Simulation summary

HISS gives H-decorated N_Si near the interface of SiO2 on Si(001), interface model 2 (0.8 Å into the amorphous SiO2 from interface 1) (remark: one site in one model; includes a wider rearrangement of the stack; its rebonding leaves an atom further out short of a bond; its depth differs with its charge; not checked against measurements) a passivation reaction energy (negative if exothermic) exchanging atoms with H2 molecules (Fermi level at mid-gap of Si) of -1.65 eV.